DFT results

Within DFT (PBEsol), rhombohedral potassium yttrium sulfide KYS2 (R-3m, No. 166) (+1% (11-20) biaxial strain) is found to have an E_strained − E_unstrained of 1.507 meV/atom and a half-trace of the in-plane stress tensor (compression negative) of 0.950 GPa. rhombohedral ordered Ga0.4Al0.6N (R3m, No. 160) (-3.6% (0001) biaxial strain) was studied in r2SCAN meta-GGA, where its E_strained − E_unstrained equals 47.77 meV/atom and its half-trace of the in-plane stress tensor (compression negative) equals -20.51 GPa. Within r2SCAN meta-GGA, alpha-AgAlO2 (+2.4% (10-10) biaxial strain) is found to have an E_strained − E_unstrained of 16.13 meV/atom and a half-trace of the in-plane stress tensor (compression negative) of 9.282 GPa. Within EAM (force field), FePdCu2 (P4mm) (+1% uniaxial strain along [100]) is found to have an E_strained − E_unstrained of 0.109 meV/atom and a longitudinal stress in uniaxial tension (+) or compression (−) of 0.263 GPa. Within Stillinger-Weber (force field), trigonal Zn2Cd4SeTe5 (P3m1, No. 156) (-1.5% (0001) biaxial strain) is found to have an E_strained − E_unstrained of 4.121 meV/atom and a half-trace of the in-plane stress tensor (compression negative) of -1.418 GPa. rhombohedral ordered Ga0.5Al0.5N (R-3m, No. 166) ([0001]–[1-100] shear strain: +1.5%) was studied in DFT (PBEsol), where its E_strained − E_unstrained equals 0.918 meV/atom and its shearing stress equals 2.217 GPa. Within DFT-LDA, MgC2 (P42/mnm) (+0.5% biaxial strain in the (001) plane) is found to have an E_strained − E_unstrained of 0.356 meV/atom and a half-trace of the in-plane stress tensor (compression negative) of 1.229 GPa. tetragonal sodium mercury selenide Na2HgSe2 (I4/mmm, No. 139) (+0.8% (001) biaxial strain) was studied in PET-OMat-S (machine-learned potential), where its E_strained − E_unstrained equals 0.517 meV/atom and its half-trace of the in-plane stress tensor (compression negative) equals 0.331 GPa. WO3 (P21/c) (+3.6% shear strain between [001] and [010]) was studied in r2SCAN meta-GGA, where its E_strained − E_unstrained equals 2.791 meV/atom and its shearing stress equals 1.798 GPa. Within AM05, tetragonal ordered Mg0.5Cd0.25Zn0.25O (I-42m, No. 121) (+1.6% (001) biaxial strain) is found to have an E_strained − E_unstrained of 1.045 meV/atom and a half-trace of the in-plane stress tensor (compression negative) of 0.958 GPa. Within DFT-LDA, tetragonal potassium gold selenide KAuSe2 (P4/mbm, No. 127) (-3% (100) biaxial strain) is found to have an E_strained − E_unstrained of 10.71 meV/atom and a half-trace of the in-plane stress tensor (compression negative) of -2.267 GPa. Within r²SCAN+D3(BJ)+SOC, CdHgZn2Se4 (P3m1) (+6.75% shear strain between [11-20] and [1-100]) is found to have an E_strained − E_unstrained of 6.545 meV/atom and a shearing stress of 1.225 GPa.